{"compound": "Ba3MnN4", "space_group": "Pbca", "method": "r²SCAN", "Ba 5p orbital occupancy per atom": 5.9, "centre of gravity of the occupied Ba 5p states with respect to the Fermi energy [eV]": -13.40, "Mn 3d orbital occupancy per atom": 5.0, "centre of gravity of the occupied Mn 3d states with respect to the Fermi energy [eV]": -4.58, "N 2p orbital occupancy per atom": 4.3, "centre of gravity of the occupied N 2p states with respect to the Fermi energy [eV]": -3.20}